When a (301)-oriented CoFe8 surface (I4/mmm, #139) is calculated with r²SCAN, the specific surface energy is 2.6 J m⁻². When Ba8O24PtTi7 (P3m1, #156) (nonmagnetic calculation) is calculated with r²SCAN, the enthalpy of formation is -3.2 eV atom⁻¹. When SrBiSe2F (P4/nmm) is calculated with HSE06+D3, the calculated band gap is 0.9 eV. We ran r²SCAN on a (102)-oriented Al4CoSr surface (Pmma, #51) (nonmagnetic calculation) and found that its electron work function is 3.5 eV. When a (110)-oriented double perovskite MgO6Pb2Te surface (Fm-3m, #225) is calculated with HSE06, as a correction to r2SCAN+rVV10 (remark: about 0.4 eV less on a face of like energy; the crystal distorts in a learned potential), the IP (HSE06, most stable facet) is 6.91 eV and the E_vac − EC (HSE06) is 2.69 eV. We ran r²SCAN on Cd4SeTe3 (Pmm2, #25) and found that its cell volume per atom is 33 Å^3/atom. When a (332)-oriented Mo4W5 surface (I4/mmm, #139) is calculated with r²SCAN, the electron work function is 4.2 eV. When BTiW (Cmcm, #63) is calculated with r²SCAN, the bulk modulus B is 252 GPa. We ran r2SCAN+rVV10 on a (10-1)-oriented Ag2HgPbS2Se2 surface (C2, #5) and found that its specific surface energy is 0.4 J m⁻². When a (112)-oriented CoIn3 surface (P42/mnm, #136) (nonmagnetic calculation) is calculated with RPBE, the specific surface energy is 0.6 J m⁻². When calcium nitride fluoride (I41/amd, #141) is calculated with HSE06, the calculated band gap is 2.8 eV. When Cu15Ge8Mg8TaTe32 (I-4, #82) is calculated with r2SCAN+rVV10 (remark: the magnetic order is undecided), the maximum local magnetic moment is 0.55 μB, the μ_0M_s is 0.00 T, the spin polarization ratio at the Fermi energy (absolute value) is 0.00 % and the min(E_non-FM) − EFM is -1 meV per magnetic atom.